DFT results

Q: What does DFT (PBEsol) give for Ti6AuTe2 (P-62m)?
A: The elastic constant C44 is 52.90 GPa, the Poisson's ratio (Hill average) is 0.328, the longitudinal speed of sound in a polycrystal is 5.110 km/s, the transverse speed of sound in a polycrystal is 2.585 km/s and the elastic Debye temperature is 330.0 K.

Q: What does r2SCAN meta-GGA give for ZrIrCuAl (F-43m)?
A: The elastic constant C44 is 42.62 GPa, the Poisson's ratio (Hill average) is 0.407, the longitudinal speed of sound in a polycrystal is 4.757 km/s, the transverse speed of sound in a polycrystal is 1.884 km/s and the elastic Debye temperature is 254.7 K.

Q: What does GFN1-xTB (tight binding) give for ordered AlP0.25As0.5Sb0.25 (I-42m)?
A: The elastic constant C44 is 40.84 GPa, the Poisson's ratio (Hill average) is 0.320, the Vickers hardness (empirical estimate) is 4.355 GPa, the longitudinal speed of sound in a polycrystal is 5.332 km/s, the transverse speed of sound in a polycrystal is 2.746 km/s and the elastic Debye temperature is 325.4 K.

Q: What does PET-OMAD-S (machine-learned potential) give for Ca2AuPd (P4/mmm)?
A: The elastic constant C44 is 29.37 GPa, the Poisson's ratio (Hill average) is 0.316, the longitudinal speed of sound in a polycrystal is 3.508 km/s, the transverse speed of sound in a polycrystal is 1.819 km/s and the elastic Debye temperature is 216.9 K.

Task: estimate the PET-MAD-S 1.6 (machine-learned potential) result for Ta4AlGe (I422).
Answer: elastic constant C44 107.8 GPa, Poisson's ratio (Hill average) 0.265, longitudinal speed of sound in a polycrystal 4.715 km/s, transverse speed of sound in a polycrystal 2.664 km/s and elastic Debye temperature 344.6 K

Q: What does MACE-MPA-0 (machine-learned potential) give for DyPtSi3 (I4mm)?
A: The elastic constant C44 is 57.81 GPa, the Poisson's ratio (Hill average) is 0.340, the longitudinal speed of sound in a polycrystal is 4.843 km/s, the transverse speed of sound in a polycrystal is 2.383 km/s and the elastic Debye temperature is 306.6 K.

Task: estimate the DFT (PBEsol) result for ordered HgS0.5Se0.5 (P6_3mc).
Answer: elastic constant C44 12.55 GPa, Poisson's ratio (Hill average) 0.377, longitudinal speed of sound in a polycrystal 3.083 km/s, transverse speed of sound in a polycrystal 1.371 km/s and elastic Debye temperature 153.4 K

Task: estimate the PET-OMat-S (machine-learned potential) result for LiK2AgO2 (I4/mmm).
Answer: elastic constant C44 7.58 GPa, Poisson's ratio (Hill average) 0.320, longitudinal speed of sound in a polycrystal 4.032 km/s, transverse speed of sound in a polycrystal 2.077 km/s and elastic Debye temperature 253.0 K

Task: estimate the PET-OMAD-S (machine-learned potential) result for Hf4RhIn (P4/mmm).
Answer: elastic constant C44 76.06 GPa, Poisson's ratio (Hill average) 0.331, longitudinal speed of sound in a polycrystal 3.664 km/s, transverse speed of sound in a polycrystal 1.843 km/s and elastic Debye temperature 226.8 K

Task: estimate the PET-OMat-S (machine-learned potential) result for SrMnCuP2 (I-4m2) (remark: not the ground state).
Answer: elastic constant C44 29.68 GPa, Poisson's ratio (Hill average) 0.278, longitudinal speed of sound in a polycrystal 4.607 km/s, transverse speed of sound in a polycrystal 2.553 km/s and elastic Debye temperature 321.1 K

Task: estimate the PET-OMat-S (machine-learned potential) result for YSc3In2N6 (P3m1).
Answer: elastic constant C44 98.82 GPa, Poisson's ratio (Hill average) 0.238, longitudinal speed of sound in a polycrystal 7.409 km/s, transverse speed of sound in a polycrystal 4.345 km/s and elastic Debye temperature 617.2 K

Task: estimate the PET-OMat-S (machine-learned potential) result for SnPb3SSe3 (R3m).
Answer: elastic constant C44 37.54 GPa, Poisson's ratio (Hill average) 0.287, longitudinal speed of sound in a polycrystal 3.271 km/s, transverse speed of sound in a polycrystal 1.787 km/s and elastic Debye temperature 193.8 K

Task: estimate the PET-MAD-S 1.6 (machine-learned potential) result for VTa2W3 (P4/mmm).
Answer: elastic constant C44 69.02 GPa, Poisson's ratio (Hill average) 0.349, longitudinal speed of sound in a polycrystal 4.185 km/s, transverse speed of sound in a polycrystal 2.018 km/s and elastic Debye temperature 267.3 K

Q: What does DFT (PBEsol) give for TiPdGe (F-43m)?
A: The elastic constant C44 is 77.60 GPa, the Poisson's ratio (Hill average) is 0.337, the longitudinal speed of sound in a polycrystal is 5.501 km/s, the transverse speed of sound in a polycrystal is 2.729 km/s and the elastic Debye temperature is 355.0 K.

Task: estimate the DFT-LDA result for Hf2SnS3Se3 (R3).
Answer: elastic constant C44 12.71 GPa and Poisson's ratio (Hill average) 0.270

Task: estimate the PET-OMat-S (machine-learned potential) result for RbRhF6 (R-3m).
Answer: elastic constant C44 3.40 GPa, Poisson's ratio (Hill average) 0.339, longitudinal speed of sound in a polycrystal 2.481 km/s, transverse speed of sound in a polycrystal 1.225 km/s and elastic Debye temperature 158.3 K